DFT results

formula; symmetry; theory; calculated band gap [eV]
tetragonal HfGeS; P4/nmm; HSE06; 0.0
Cs3Li2Y5O10; R3m; r2SCAN; 2.6